Calculated properties

Mn2FeP (Pmmm) | DFT (r2SCAN) | mass per unit volume 6.60 g/cm^3 | energy relative to the most stable decomposition products 173 meV atom⁻¹ | crystal binding energy relative to isolated atoms 3.87 eV per atom | N(E_F) 0.32 per eV per atom
MgPdV2O6 (C2/m) | r2SCAN+U | mass per unit volume 3.97 g/cm^3 | energy relative to the most stable decomposition products 146 meV atom⁻¹
Sm5Fe2Ga (I4/mcm) | DFT (r2SCAN) | mass per unit volume 7.54 g/cm^3 | N(E_F) 0.74 per eV per atom
TaCoSi2 (Pnnm) | DFT (r2SCAN) | mass per unit volume 9.56 g/cm^3 | energy relative to the most stable decomposition products 46 meV atom⁻¹ | crystal binding energy relative to isolated atoms 6.02 eV per atom | N(E_F) 0.45 per eV per atom
ScSbSe2 (Pm) | r2SCAN+rVV10 | mass per unit volume 5.04 g/cm^3 | energy relative to the most stable decomposition products 69 meV atom⁻¹ | crystal binding energy relative to isolated atoms 4.33 eV per atom | N(E_F) 0.04 per eV per atom
Th2ZnIn (Fm-3m) | DFT (r2SCAN) | mass per unit volume 9.85 g/cm^3 | energy relative to the most stable decomposition products 138 meV atom⁻¹ | crystal binding energy relative to isolated atoms 4.12 eV per atom | N(E_F) 1.03 per eV per atom
YRhZnSi (P4/nmm) | DFT (r2SCAN) | mass per unit volume 6.05 g/cm^3 | energy relative to the most stable decomposition products 234 meV atom⁻¹ | crystal binding energy relative to isolated atoms 4.61 eV per atom | N(E_F) 0.38 per eV per atom
AgZnAlO3 (P21/m) | DFT (r2SCAN) | mass per unit volume 6.04 g/cm^3 | crystal binding energy relative to isolated atoms 4.70 eV per atom
CoGa3 (P42/mnm) | DFT (r2SCAN) | mass per unit volume 7.28 g/cm^3 | energy relative to the most stable decomposition products -31 meV atom⁻¹ | crystal binding energy relative to isolated atoms 3.50 eV per atom | N(E_F) 0.20 per eV per atom
Y2Co2Se5 (P-4m2) | r2SCAN+rVV10 | mass per unit volume 5.49 g/cm^3 | energy relative to the most stable decomposition products 35 meV atom⁻¹ | crystal binding energy relative to isolated atoms 4.89 eV per atom | N(E_F) 0.01 per eV per atom
VWSi2 (P21/m) | DFT (r2SCAN) | mass per unit volume 8.83 g/cm^3 | energy relative to the most stable decomposition products 182 meV atom⁻¹ | crystal binding energy relative to isolated atoms 5.74 eV per atom | N(E_F) 0.24 per eV per atom
Ta2Nb6Ge (R-3) | DFT (r2SCAN) | mass per unit volume 10.34 g/cm^3 | energy relative to the most stable decomposition products 91 meV atom⁻¹ | crystal binding energy relative to isolated atoms 6.57 eV per atom | N(E_F) 1.00 per eV per atom
CoPdGe (Cmcm) | DFT-PBEsol | mass per unit volume 9.97 g/cm^3 | energy relative to the most stable decomposition products 135 meV atom⁻¹ | N(E_F) 0.73 per eV per atom
Sc2Mn5 (Cm) | DFT (r2SCAN) | mass per unit volume 5.15 g/cm^3 | energy relative to the most stable decomposition products 112 meV atom⁻¹ | crystal binding energy relative to isolated atoms 3.47 eV per atom | N(E_F) 0.78 per eV per atom
La2PdIrO6 (P21/c) | DFT (r2SCAN) | mass per unit volume 8.56 g/cm^3 | energy relative to the most stable decomposition products 101 meV atom⁻¹ | crystal binding energy relative to isolated atoms 5.82 eV per atom
TiReO4 (Cmmm) | DFT (r2SCAN) | mass per unit volume 7.68 g/cm^3 | crystal binding energy relative to isolated atoms 6.34 eV per atom | N(E_F) 0.054 per eV per atom
Lu3CuO5 (P21/c) | DFT (r2SCAN) | mass per unit volume 8.55 g/cm^3 | energy relative to the most stable decomposition products 93 meV atom⁻¹ | crystal binding energy relative to isolated atoms 6.66 eV per atom
Li2CoN (Immm) | DFT-PBEsol | mass per unit volume 3.31 g/cm^3 | energy relative to the most stable decomposition products -23 meV atom⁻¹ | N(E_F) 0.39 per eV per atom
BaZnO (I4/mmm) | DFT (r2SCAN) | mass per unit volume 5.29 g/cm^3 | energy relative to the most stable decomposition products 325 meV atom⁻¹ | crystal binding energy relative to isolated atoms 3.66 eV per atom | N(E_F) 0.26 per eV per atom
Ga2Sb2S (P-6m2) | rev-vdW-DF2 | mass per unit volume 4.51 g/cm^3 | energy relative to the most stable decomposition products 273 meV atom⁻¹ | N(E_F) 0.10 per eV per atom
Co3RhSi2 (R-3m) | DFT (r2SCAN) | mass per unit volume 8.02 g/cm^3 | energy relative to the most stable decomposition products 24 meV atom⁻¹ | crystal binding energy relative to isolated atoms 5.25 eV per atom | N(E_F) 0.45 per eV per atom
Mn5S8 (F-43m) | HSE06+D3 | mass per unit volume 3.63 g/cm^3 | energy relative to the most stable decomposition products 295 meV atom⁻¹
TiPt6Cu5 (Cmmm) | DFT (r2SCAN) | mass per unit volume 15.49 g/cm^3 | energy relative to the most stable decomposition products -2 meV atom⁻¹ | crystal binding energy relative to isolated atoms 5.28 eV per atom | N(E_F) 0.38 per eV per atom
RaBaCaIrO6 (F-43m) | DFT (r2SCAN) | mass per unit volume 7.70 g/cm^3 | crystal binding energy relative to isolated atoms 5.32 eV per atom